Computed values

formula	space group	case	functional	remark	result
tetragonal BaTeS2	P-421m, tetragonal	-	r2SCAN	-	unit-cell edge length a 7.338 Å; unit cell dimension c 4.099 Å; ρ_calc 4.952 g cm⁻³; ⟨d_NN⟩ 2.659 Å; shortest interatomic distance 2.431 Å
tetragonal Ag2CdO4	I41/amd, tetragonal	neutral Ag vacancy, cell size N_atoms = 28	PBEsol+D3(BJ)	doubtful	total spin moment per cell 3 Bohr magnetons
tetragonal scandium tantalate (ScTaO4)	I41md, tetragonal	W-for-Ta substitution, on 1 of 6 sublattice sites	PBE	doubtful: it includes the strain energy of another functional's geometry	substitution energy 3.60 eV
rhombohedral TaVC2	R-3m, rhombohedral	Mo-for-Ta substitution, on 1 of 7 sublattice sites	PBE	doubtful: it includes the strain energy of another functional's geometry	substitution energy 1.28 eV
Ga2TeSe	-	neutral Se-on-Ga antisite (next to 1 Ga and 3 Te) in a sheet, 64-atom cell	PBE+D3	doubtful	work function φ 4.92 eV
orthorhombic barium chloride (BaCl2)	Pnma, orthorhombic	neutral Ba vacancy, cell size N_atoms = 24	HSE06@PBE	-	computed gap between the highest occupied and lowest unoccupied levels 3.633 eV
tetragonal Li2AlInSe4	I-4, tetragonal	-	PBE	-	hole eff. mass (directional harmonic avg.) 0.543 mₑ; Hill-averaged shear modulus G_H 16.13 GPa; Young's modulus (Voigt–Reuss–Hill average) 41.73 GPa; highest Γ-point phonon frequency of the simulation cell 355.2 cm⁻¹; Poisson's ratio from the Hill-averaged bulk and shear moduli 0.294; aggregate compressional wave velocity V_P 3.792 km s⁻¹
HfZr4N5	I4/m	-	PET-OMat-S (machine-learned potential)	-	enthalpy of formation -1.82 eV atom⁻¹
cubic Cs3KCl4	Im-3m, cubic	-	LDA	-	electron effective mass 0.44 mₑ
orthorhombic WReO6	Pmma, orthorhombic	N-for-O substitution (site 5 of 5), on 1 of 24 sublattice sites	r2SCAN	-	density of electronic states g(E) within roughly 0.4 eV on either side of the Fermi level 0.135 states/eV per atom
trigonal InGaSb2(11-20) surface	P3m1, trigonal	4.4 Å slab	LDA	-	surface energy γ 0.47 J/m2
YScTa2O8	P2	N substituting for O (next to 1 Ta), 1 in 16	SevenNet-0 (machine-learned potential)	-	substitution energy 5.06 eV